Simulation summary

| formula | symmetry | system | method | remark | result |
|---|---|---|---|---|---|
| Pt₂AuAg₈ | C2/m, no. 12 | - | EAM (force field) | - | Voigt–Reuss–Hill shear modulus 37.17 GPa; Young's modulus (Voigt–Reuss–Hill average) 101.2 GPa; ν_VRH 0.361; polycrystalline longitudinal sound velocity 3.564 km s⁻¹; S-wave velocity of the polycrystalline material 1.663 km s⁻¹; Debye temperature derived from elastic moduli 219.9 K |
| TiCuSb | I4/mmm, no. 139 | point defect V_{Ti}×, 30 atoms per supercell, pure elements as reference | SevenNet-l3i5 (machine-learned potential) | - | E_form 0.4 eV |
| CaAgZn4 | F-43m | Zr substituting for Ca, 1 in 4 | optPBE-vdW | doubtful: it includes the strain energy of another functional's geometry | substitution energy E_sub 0.6 eV |
| Zr5NbCN5 | P4/mmm | - | GGA-PBEsol | - | electronic density of states near the Fermi level (within about 0.4 eV) 0.291 states/eV per atom |
| RuAg₂Zn₅ | Fmmm, no. 69 | point defect V_{Ru}×, 32 atoms per supercell, pure elements as reference | PET-MAD-S 1.6 (machine-learned potential) | - | E_form 0.8 eV |
| CoPt₂Ni | R3̄m, no. 166 | (112̄0) surface, 6.7 Å slab | HISS | - | calculated band gap Eg 0.0 eV |
| PbSnO3 | C2/m | (100) surface, 12.6 Å film | vdW-DF2 | - | E_vac − E_CBM 4.7 eV |
| CoPtCu4 | P-3m1 | (11-20) surface, 7.8 Å film | BEEF-vdW | doubtful: it includes the strain energy of another functional's geometry | surface energy 1.6 J m⁻² |